Computed values

A sheet of WMoS2Te2 (+2.4% biaxial strain in its plane) was studied in rev-vdW-DF2, where its electron affinity (EA) equals 4.20 eV.

Within PBE+SOC, a 2D slab of GaSe (uniaxial strain of -3% in the sheet plane, transverse to the shortest primitive vector) is found to have an electron affinity (EA) of 3.82 eV.

Within PBEsol, a sheet of AlFeP2S6 (+2.4% uniaxial strain along a shortest lattice vector) is found to have an electron affinity (EA) of 4.41 eV.

Within r2SCAN, a 2D slab of BiScSb₂Se₆ (remark: doubtful) is found to have an electron affinity (EA) of 4.97 eV.

Within HSE06, a 2D slab of GaIn₃Se₃S (in-plane strain: +0.75%, biaxial) is found to have an electron affinity (EA) of 4.28 eV.

A 2D slab of CuBr was studied in PBEsol+SOC, where its electron affinity (EA) equals 3.64 eV.

Within HSE06, a 2D slab of MoWSe₄ is found to have an electron affinity (EA) of 3.68 eV.

A 2D slab of TiHfS₂Se₂ was studied in PBEsol, where its electron affinity (EA) equals 5.46 eV.